Simulation summary

Within r2SCAN meta-GGA, ScY4S7 (space group Cm) is found to have a CIE 1976 lightness of 48, a CIELAB a* of -1, a CIELAB b* (+ yellow, − blue) of -9 and a chroma (C*_ab) of 9.